DFT results

We ran DFT-r2SCAN on YNi2Cu3 (P6/mmm) and found that its net magnetization is 0.00 Bohr magnetons per atom.
When Sn2Nb3S6 (P-62m) is calculated with DFT-r2SCAN, the net magnetization is 0.00 Bohr magnetons per atom.
We ran DFT-r2SCAN on sodium tetrafluoroberyllate (Fddd) and found that its net magnetization is 0.00 Bohr magnetons per atom.
We ran DFT-r2SCAN on LiSc2CCl2 (P-3m1) and found that its net magnetization is 0.00 Bohr magnetons per atom.